crystal	space group	system	functional	remark	surface energy per unit area [J/m^2]
tetragonal HfZrSn	#129	(1 0 0) surface, t_film = 10.2 Å	DFT (r2SCAN)	-	1.85
Sc2In2GaN5	Immm	(010) surface, 4.6 Å film	r2SCAN+rVV10	-	1.22
trigonal Nb₃TiC₂Ge₂	#156	(112̄0) surface, t_film = 4.7 Å	SevenNet-l3i5 (machine-learned potential)	-	2.07
monoclinic Nb₂Te₃	#11	(1 1 0) surface, t_film = 9.5 Å	HISS	doubtful: it includes the strain energy of another functional's geometry	0.76
orthorhombic MoRuAl₄	#65	(0 1 0) surface, t_film = 4.2 Å	vdW-DF-cx	doubtful: it includes the strain energy of another functional's geometry	1.60
monoclinic Nb₂RuTe₄	#12	(1 1 0) surface, t_film = 7.1 Å	r2SCAN+SOC	doubtful: it includes the strain energy of another functional's geometry	0.63
RbMgSbBr6	P312	(11-20) surface, 14.1 Å film	PBEsol+D3	doubtful: it includes the strain energy of another functional's geometry	0.30
Sr2NiGe	R3m	(11-20) surface, 6.3 Å film	DFT (r2SCAN)	-	0.72
tetragonal Sc₅Al₃	#139	(1 0 0) surface, t_film = 4.3 Å	PET-OMat-S (machine-learned potential)	-	1.04
orthorhombic Ag₂CdSiS₂Se₂	#42	(1 1 0) surface, t_film = 11.3 Å	DFT-PBEsol	-	0.58
tetragonal Sc₄ZrRu₅	#123	(1 1 0) surface, t_film = 9.0 Å	DFT-PBEsol	-	2.19
rhombohedral Ti₂CSb	#166	(112̄0) surface, t_film = 9.6 Å	SevenNet-l3i5 (machine-learned potential)	-	1.49